Computed values

1. TiO2(B) [C2/m], shear strain of +6.75% between the [001] and [010] directions: DFT-r2SCAN electron effective mass 2.17 mₑ; vs measured: unstrained TiO2 (anatase, I41/amd): electron mass = 1 m_e (smallest effective mass, slightly oxygen-deficient)